DFT results

compound & symmetry & system & theory & ionization potential [eV] \\
\hline
Rb$_{2}$YScS$_{4}$ & - & (11-20) slab, about 8 Å thick & DFT (PBEsol) & 4.46 \\
orthorhombic TiS$_{3}$ (titanium trisulphide) & Cmcm & isolated sheet, 2 layers & DFT-LDA & 5.32 \\
Hf$_{3}$Zr$_{2}$S$_{4}$Se$_{6}$ & - & isolated sheet & TASK & 6.28 \\
Cs3ReO4 & I-42m & (100) surface, 16.8 Å film & r2SCAN meta-GGA & 2.96 \\
pseudo-scheelite CsO$_{4}$I & - & (0 0 1) facet, 21.6 Å film & WC & 6.94 \\
tetragonal Ca$_{4}$PbTe$_{5}$ & I4/mmm & (1 1 0) facet, 9.5 Å film & HSE06 hybrid DFT & 4.77 \\
HfTe5 & Cm & sheet, 1 layer & HSE06+D3 & 5.02 \\
triclinic CsInBr$_{3}$ & P-1 & (0 1 0) facet, 15.0 Å film & HSE06 hybrid DFT & 6.40 \\